Calculations on Sr5Zn2Ga in I4/mcm with r2SCAN yield a Ga magnetic moment of -0.12 μB. Calculations on Ru-99 Mossbauer data on Ta2NbRu3 in Pmma with r2SCAN yield a site-averaged isomer shift δ_IS (rel. to Ru metal) of 0.01 mm/s. With r2SCAN+rVV10, we obtain for RaNpS3 in Pnma a net magnetization of 0.60 Bohr magnetons per atom. Calculations on RbLiMoO4 (lithium rubidium molybdate) in Cc with r2SCAN yield an elastic tensor component C44 of 15.0 GPa, an elastic tensor component C55 of 16.3 GPa, an elastic tensor component C66 of 12.3 GPa, an elastic tensor component C15 of -4.4 GPa, an elastic tensor component C25 of -1.0 GPa and an elastic tensor component C35 of -4.8 GPa. Calculations on Rb4BiH in Cmcm with r2SCAN+rVV10 shifted to the HSE06 gap yield a refractive index in the long-wavelength limit of 2.52, an ion-clamped dielectric constant of 6.34, a real part of the complex refractive index at 589 nm of 2.40, a long-wavelength birefringence of 0.086, a 589 nm birefringence of 0.249 and a direct optical absorption onset E_onset at 1 μm⁻¹ of 1.32 eV. Calculations on RhPdPtSb in P4/nmm with r2SCAN yield a computed band gap of 0.00 eV. With r2SCAN, we obtain for La4Zn3Al in R-3m a formation energy per atom of -0.34 eV per atom. With r2SCAN, we obtain for SrLaAgZn in F-43m a computed band gap of 0.00 eV. Calculations on β-MoGe2 in I4/mmm with r2SCAN yield an unscreened plasma frequency of 2.21 eV, a Fermi-surface rms average of v_F of 5.15 ×10⁵ m/s, a ρλ of 55.6 ×10⁻¹⁶ Ω m², a lowest Drude plasma frequency of 2.01 eV, a maximum plasma energy ħω_p of 2.57 eV and a ρ_0λ along the best axis of 43.3 ×10⁻¹⁶ Ω m². Calculations on LiPb2B5O10 in P2_1/m with r2SCAN yield an elastic tensor component C11 of 180 GPa, an elastic tensor component C12 of 34.0 GPa, an elastic tensor component C13 of 31.1 GPa, an elastic tensor component C22 of 80.3 GPa, an elastic tensor component C23 of 29.3 GPa and an elastic tensor component C33 of 106 GPa. With r2SCAN+SOC, we obtain for CuSc5Te8 in F-43m a split-off energy Δ_so of 0.53 eV, a valence-band spin splitting Δ_v of 0.00 meV and a spin splitting of the conduction band of 0.00 meV. Calculations on Nb6NiAl2 in P-62m with r2SCAN yield a Re ε_r at 633 nm wavelength of 1.1 and an imaginary permittivity ε″ at 633 nm of 30. With r2SCAN+rVV10, we obtain for CuOF2 in C2/m an elastic tensor component C44 of 6.0 GPa, an elastic tensor component C55 of 14.9 GPa, an elastic tensor component C66 of 20.1 GPa, an elastic tensor component C15 of -4.6 GPa, an elastic tensor component C25 of 1.5 GPa and an elastic tensor component C35 of -4.7 GPa. With r2SCAN+rVV10, we obtain for Ca4YTe5 in I4/mmm a Bader volume averaged over Ca sites of 14.6 Å³, a Bader volume averaged over Y sites of 17.8 Å³ and a Bader volume averaged over Te sites of 46.9 Å³. With r2SCAN, we obtain for Ba8IrPdAu2 in P2/m an EFG tensor eigenvalue V_zz for Pd of -4.12 ×10²¹ V/m², a (V_xx − V_yy)/V_zz at the Pd site of 0.12, an abs(C_Q) for Pd of 65.7 MHz and a highest zero-field quadrupole resonance frequency of the Pd nuclei of 19.7 MHz. Calculations on Cu3Ag in C2/m with r2SCAN yield a Bader volume averaged over Cu sites of 12.0 Å³ and a Bader volume averaged over Ag sites of 15.8 Å³. With r2SCAN, we obtain for Ir-193 Mossbauer data on Sc2Ir5GeSi2 in P4/mbm a site-averaged isomer shift δ_IS (rel. to Ir metal) of -0.11 mm/s. With r2SCAN+rVV10, we obtain for BaPdSb in P6_3/mmc an antimony 5p occupation number per atom of 4.2 and an E_F-referenced center of mass of the occupied Sb 5p partial DOS of -1.97 eV. With r2SCAN, we obtain for Sr2IrGa7 in P-4m2 an intensity reflection coefficient at 450 nm of 56 %, an intensity reflection coefficient at 550 nm of 61 %, an intensity reflection coefficient at 633 nm of 59 % and an intensity reflection coefficient at 650 nm of 58 %. Calculations on Ca3Pt4Si4 in Immm with r2SCAN yield a platinum 5d occupation number per atom of 9.1, an E_F-referenced center of mass of the occupied Pt 5d partial DOS of -4.08 eV, a silicon 3p occupation number per atom of 3.1 and an E_F-referenced center of mass of the occupied Si 3p partial DOS of -3.66 eV. With r2SCAN, we obtain for Ni2Zn3Ge in Fd-3m a σ_abs/V for a small spherical nanoparticle in water at λ = 400–700 nm of 14 μm²/μm³ and a σ_abs/V for a small spherical nanoparticle in water at λ = 700–1350 nm of 4.5 μm²/μm³. With r2SCAN, we obtain for CaMg2BiN in P4/mmm a formation energy per atom of -0.81 eV per atom. With HSE06, we obtain for K2Mg3SiP4 in C222 a computed band gap of 1.96 eV. With r2SCAN+rVV10, we obtain for KAs4O6Br in P6/mmm an elastic tensor component C11 of 167 GPa, an elastic tensor component C12 of 63.3 GPa, an elastic tensor component C13 of 10.6 GPa, an elastic tensor component C33 of 42.7 GPa and an elastic tensor component C44 of 5.1 GPa. Calculations on FeInNpO6 in P42nm with r2SCAN+U yield an atomic volume of 12.5 A^3/atom. Calculations on Zr5CuSn3 in P6_3/mcm with r2SCAN yield a shear modulus of elasticity of 70.4 GPa, an E-modulus of 176 GPa, a Poisson's coefficient ν of 0.25, a ρ_calc of 7.65 g/cc, a B of 118 GPa and a universal anisotropy factor A_U of 0.05. With r2SCAN+rVV10, we obtain for Ac3Bi2Te in Immm a formation energy per atom of -1.48 eV per atom. Calculations on RbMnSn2Cl8 in P-1 with r2SCAN+U+rVV10 yield a m_h* at 16° from [11−1] of 0.96 m₀, a m_h* at 20° from [1−1−1] of 1.4 m₀ and an effective mass of holes at 8° to the a-axis of 4.0 m₀. Calculations on SrZnAl3 in I4mm with r2SCAN yield a Bader volume averaged over Sr sites of 19.1 Å³, a Bader volume averaged over Zn sites of 26.0 Å³ and a Bader volume averaged over Al sites of 20.0 Å³. Calculations on La3RuAg2 in P2/m with r2SCAN yield an unscreened plasma frequency of 3.62 eV, a Fermi-surface rms average of v_F of 4.01 ×10⁵ m/s, a ρλ of 16.0 ×10⁻¹⁶ Ω m², a lowest Drude plasma frequency of 3.46 eV, a maximum plasma energy ħω_p of 3.84 eV and a ρ_0λ along the best axis of 14.7 ×10⁻¹⁶ Ω m². Calculations on NbFeCo2 in P4/mmm with r2SCAN yield a net magnetization of 1.60 Bohr magnetons per atom. With r2SCAN, we obtain for LaTiVO6 in P3 an elastic tensor component C15 of -28.3 GPa.